First-principles data

With HSE06, on r²SCAN's cells, we obtain for AgAuF4 (I4/mcm) a pressure coefficient of the HSE06 band gap of -99.7 meV per GPa.